{"formula": "α-alumina", "case": "cobalt at an interstitial site (Co(i)), net spin 0 μB at charge +3 and 1 μB at charge +2, in a metastable form at charge +2", "xc": "HISS", "remark": "such barriers missed their lab check, and real ones can be far lower", "classical activation energy for hole capture at charge +2, from the CC diagram [eV]": 0.16, "Marcus barrier for hole capture in charge state +2 [eV]": 0.13}
{"formula": "beta-gallium oxide", "case": "substitutional lithium impurity at the gallium site (Li(Ga)), on the Ga site with 4 O neighbours at a mean 1.84 Å, net spin 2 μB at charge 0 and 1 μB at charge -1", "xc": "DD-r²SCAN", "remark": "the host also self-traps holes; from an extrapolated curve; such barriers missed their lab check, and real ones can be far lower", "classical activation energy for hole capture at charge -1, from the CC diagram [eV]": 0.18}
{"formula": "rutile germanium dioxide", "sg": "P4_2/mnm, No. 136", "case": "substitutional titanium impurity at the germanium site (Ti(Ge)), net spin 0 μB at charge 0 and 1 μB at charge -1", "xc": "HSE06", "remark": "such barriers missed their lab check, and real ones can be far lower", "classical electron trapping barrier from configuration-coordinate potential energy curves, defect charge 0 before capture [eV]": 0.12, "nonradiative electron capture barrier in the Marcus approximation, charge state 0 before capture [eV]": 0.12, "classical activation energy for hole capture at charge -1, from the CC diagram [eV]": 2.18, "Marcus barrier for hole capture in charge state -1 [eV]": 2.18}
{"formula": "4H-silicon carbide", "case": "titanium at an interstitial site (Ti(i)), net spin 1 μB at charge +3 and 2 μB at charge +2", "xc": "HISS", "remark": "the carrier changes its orbital on the way; from an extrapolated curve; such barriers missed their lab check, and real ones can be far lower", "classical activation energy for hole capture at charge +2, from the CC diagram [eV]": 0.15}
{"formula": "monoclinic hafnium oxide", "sg": "P2_1/c, No. 14", "case": "boron at an interstitial site (B(i)), net spin 1 μB at charge +2 and 0 μB at charge +1, in a metastable form at charge +1", "xc": "r²SCAN", "remark": "one charge is never the lowest (negative U); the host also self-traps holes; such barriers missed their lab check, and real ones can be far lower", "classical activation energy for hole capture at charge +1, from the CC diagram [eV]": 0.41, "Marcus barrier for hole capture in charge state +1 [eV]": 0.43}
{"formula": "Si (silicon)", "case": "scandium at an interstitial site (Sc(i)), net spin 2 μB at charge +1 and 3 μB at charge 0", "xc": "HISS", "remark": "the spin is unsure; from an extrapolated curve; such barriers missed their lab check, and real ones can be far lower", "classical electron trapping barrier from configuration-coordinate potential energy curves, defect charge +1 before capture [eV]": 0.12}
{"formula": "monoclinic ZrO2", "sg": "P21/c", "case": "Re on Zr's site, net spin 1 μB at charge -4 and 0 μB at charge -5", "xc": "HISS", "remark": "one charge is never the lowest (negative U); an unsure charge correction; such barriers missed their lab check, and real ones can be far lower", "classical electron trapping barrier from configuration-coordinate potential energy curves, defect charge -4 before capture [eV]": 0.03, "nonradiative electron capture barrier in the Marcus approximation, charge state -4 before capture [eV]": 0.03}
{"formula": "β-silicon nitride", "case": "substitutional osmium impurity at the silicon site (Os(Si)), net spin 2 μB at charge +2 and 1 μB at charge +1", "xc": "HSE06", "remark": "the spin is unsure; such barriers missed their lab check, and real ones can be far lower", "classical activation energy for hole capture at charge +1, from the CC diagram [eV]": 0.06, "Marcus barrier for hole capture in charge state +1 [eV]": 0.06}
{"formula": "HfZrO4", "sg": "Pc", "case": "Y on Hf's site, net spin 1 μB at charge 0 and 0 μB at charge -1", "xc": "r²SCAN", "remark": "the same atoms are lower as another defect; the host also self-traps holes; from an extrapolated curve; such barriers missed their lab check, and real ones can be far lower", "classical activation energy for hole capture at charge -1, from the CC diagram [eV]": 0.18, "Marcus barrier for hole capture in charge state -1 [eV]": 0.20}
{"formula": "low quartz (silica)", "case": "substitutional germanium impurity at the silicon site (Ge(Si)), net spin 0 μB at charge 0 and 1 μB at charge -1", "xc": "DD-r²SCAN", "remark": "the same atoms are lower as another defect; one vibration describes it poorly; from an extrapolated curve; such barriers missed their lab check, and real ones can be far lower", "classical electron trapping barrier from configuration-coordinate potential energy curves, defect charge 0 before capture [eV]": 0.26, "nonradiative electron capture barrier in the Marcus approximation, charge state 0 before capture [eV]": 0.21}
{"formula": "GaN (gallium nitride)", "case": "substitutional mercury impurity at the gallium site (Hg(Ga)), net spin 1 μB at charge 0 and 0 μB at charge -1", "xc": "r²SCAN", "remark": "such barriers missed their lab check, and real ones can be far lower", "classical electron trapping barrier from configuration-coordinate potential energy curves, defect charge 0 before capture [eV]": 1.71}
{"formula": "Si2N2O", "sg": "Cmc21", "case": "vacancy of O, net spin 0 μB at charge 0 and 1 μB at charge -1", "xc": "r²SCAN", "remark": "such barriers missed their lab check, and real ones can be far lower", "classical electron trapping barrier from configuration-coordinate potential energy curves, defect charge 0 before capture [eV]": 0.03, "nonradiative electron capture barrier in the Marcus approximation, charge state 0 before capture [eV]": 0.04}
{"formula": "zinc blende Si0.5Ge0.5", "sg": "F-43m, No. 216", "case": "complex formed by fluorine at an interstitial site and a vacancy on the silicon sublattice (F(i)–V(Si)), an ordered alloy, net spin 2 μB at charge -1 and 1 μB at charge -2", "xc": "DD-r²SCAN", "remark": "the same atoms are lower as another defect; the spin is unsure; from an extrapolated curve; such barriers missed their lab check, and real ones can be far lower", "classical activation energy for hole capture at charge -2, from the CC diagram [eV]": 1.53}
{"formula": "bixbyite indium oxide", "sg": "Ia-3, No. 206", "case": "substitutional aluminum impurity at the indium site (Al(In)), on the In site with 6 O neighbours at a mean 2.18 Å, net spin 1 μB at charge +1 and 0 μB at charge 0, in a metastable form at charge +1", "xc": "HSE06", "remark": "the host also self-traps holes; from an extrapolated curve; such barriers missed their lab check, and real ones can be far lower", "classical activation energy for hole capture at charge 0, from the CC diagram [eV]": 0.07, "Marcus barrier for hole capture in charge state 0 [eV]": 0.10}
{"formula": "InGaZnO4 (IGZO)", "sg": "P2/m, No. 10", "case": "complex formed by hydrogen at an interstitial site and a vacancy on the gallium sublattice (H(i)–V(Ga)), with its cations ordered, net spin 1 μB at charge -1 and 0 μB at charge -2", "xc": "DD-r²SCAN", "remark": "one charge is never the lowest (negative U); such barriers missed their lab check, and real ones can be far lower", "classical electron trapping barrier from configuration-coordinate potential energy curves, defect charge -1 before capture [eV]": 0.12, "nonradiative electron capture barrier in the Marcus approximation, charge state -1 before capture [eV]": 0.21, "Marcus barrier for hole capture in charge state -2 [eV]": 0.12}
{"formula": "A-type lanthanum oxide", "case": "substitutional manganese impurity at the lanthanum site (Mn(La)), net spin 2 μB at charge +2 and 3 μB at charge +1", "xc": "HSE06", "remark": "one charge is never the lowest (negative U); the carrier changes its orbital on the way; the host also self-traps holes; from an extrapolated curve; such barriers missed their lab check, and real ones can be far lower", "classical activation energy for hole capture at charge +1, from the CC diagram [eV]": 0.00}